PBEsol ΔSCF on r²SCAN+rVV10 geometries gives a C atom (in a molecule with no bond to the surface; bonded to 3 H and N; one of 6 alike) of intact adsorbed ZrCp(NMe2)3 on a-SiO2 with OH coverage of 4.1 nm⁻² (coverage 0.69 per nm²) (remark: not checked against measurements; one small patch, and a learned potential made the glass; the surface is metastable, as it has a lower form; at best metastable, as a reacted form is lower) a carbon 1s binding energy minus that of carbon bonded to 3 hydrogen atoms and one nitrogen atom in gaseous ZrCp(NMe2)3 of 0.48 eV.